Computed values

| Formula | Symmetry | System | Functional | Remark | Result |
|---|---|---|---|---|---|
| InGe | I-4m2 | - | GGA-PBEsol | - | E_form 0.16 eV per atom |
| LaLuO3 | P3m1 | +2% uniaxial strain along [0001], other dimensions held | GGA-PBEsol | without LO-TO splitting | ω_max(Γ) 507 1/cm |